Simulation summary

Crystal  System  Theory  Remark  ¹¹⁵In isotropic hyperfine coupling constant [MHz]  Smallest-magnitude eigenvalue of the In-115 hyperfine matrix [MHz]  Intermediate-magnitude principal value of the ¹¹⁵In hyperfine tensor [MHz]  Principal ¹¹⁵In hyperfine coupling constant of greatest magnitude [MHz]
a-InGaZnO4 cooled at a rate of 3 × 10¹² K/s  In atom (neighbours O at 2.05, 2.08, 2.08, 2.27 and 2.48 Å; nearest metal In at 3.17 Å; 4.04 Å from the defect) at an O vacancy (charge +1; the missing O was bonded to 2 In and 1 Zn; nearest metals In at 2.0 Å, In at 2.1 Å, Zn at 2.1 Å, Ga at 2.9 Å and Zn at 3.4 Å)  DFT-r2SCAN  not checked against measurements; a learned potential made the glass; this method's Ga and In couplings were 30 to 70% too small in two measured radicals; the isotropic part lacks core polarization; this form is never the stable one in HSE06  147  142  143  154